DFT results

transition-state theory on RPBE with r²SCAN+rVV10's prefactor predicts that one Mo adatom on the Cu(110) surface biaxially compressed by 1.5% (remark: not checked against measurements; the adatom is metastable, as it's lower once it enters or rearranges the surface; functionals disagree on its spin; only a scale, as the barrier is under 3 kT) has a jump rate per path along the easiest diffusion direction at 400 °C of 1.3e+11 s⁻¹.
transition-state theory on r²SCAN+rVV10 with PBEsol's prefactor predicts that a single Ru adatom on Ru(0001) with 25% of the surface-layer atoms replaced by Co (remark: not checked against measurements; the added element's arrangement is assumed) has a jump rate per path along the easiest diffusion direction at 25 °C of 1200 s⁻¹, a jump rate per path along the easiest diffusion direction at 100 °C of 97000 s⁻¹, a jump rate per path along the easiest diffusion direction at 250 °C of 1.4e+07 s⁻¹ and a jump rate per path along the easiest diffusion direction at 400 °C of 2.3e+08 s⁻¹.
transition-state theory on r²SCAN+rVV10 gives a single Cu adatom on W(110) with Si in a quarter of its top layer (remark: not checked against measurements; the added element's arrangement is assumed) a jump rate per path along the easiest diffusion direction at 25 °C of 44000 s⁻¹, a jump rate per path along the easiest diffusion direction at 100 °C of 1.6e+06 s⁻¹, a jump rate per path along the easiest diffusion direction at 250 °C of 9e+07 s⁻¹ and a jump rate per path along the easiest diffusion direction at 400 °C of 8.5e+08 s⁻¹.
transition-state theory on RPBE gives a single Ru adatom on Co(0001) with Mo in a quarter of its top layer (remark: not checked against measurements; functionals disagree on its spin; the added element's arrangement is assumed) a jump rate per path along the easiest diffusion direction at 25 °C of 8e+08 s⁻¹, a jump rate per path along the easiest diffusion direction at 100 °C of 4.1e+09 s⁻¹, a jump rate per path along the easiest diffusion direction at 250 °C of 2.6e+10 s⁻¹ and a jump rate per path along the easiest diffusion direction at 400 °C of 7.4e+10 s⁻¹.